DFT results

## ordered Ba₀.₅Sr₀.₅Cl₂ in #166, O at the Cl position (10-fold site), sublattice concentration 1/16
r²SCAN results
calculated widest gap in the density of states around EF: 3.335 eV
calculated occupied-unoccupied gap: 2.092 eV

## ordered SnGe₀.₅Si₁.₅N₄ in #8, S at the N position (site 1 of 6), sublattice concentration 1/16
GGA-PBEsol results
ΔE_sub: 2.18 eV

## NiAuCu₂Zn₄ in #166, neutral Au-site vacancy, 32 atoms per supercell
GGA-PBEsol results
electronic DOS in a window of about ±0.4 eV centered on the Fermi energy: 0.307 states/eV per atom

## ordered In₀.₄Al₀.₆P₀.₄As₀.₆ in #5, (100) face, 18.2 Å slab
GGA-PBEsol results
surface energy: 1.01 J/m2

## RbLiCdS₂ in #119
HSE results
calculated widest gap in the density of states around EF: 3.054 eV
calculated occupied-unoccupied gap: 3.054 eV

## chalcopyrite AgAlSe2 in I-42d, Pb substituting for Al, 1 in 10
BLYP results
total magnetic moment per cell: 0.925 Bohr magnetons
maximum spin magnetic moment on a single atom: 0.103 Bohr magnetons

## ordered TaVGe₀.₅Si₀.₅ in #99, Al at the Ge position, sublattice concentration 1/4
GGA-PBEsol results
ΔE_sub: 0.83 eV

## LaPdGa₄ in #63, (110) face, 12.5 Å slab
BEEF-vdW results
vacuum work function: 3.67 eV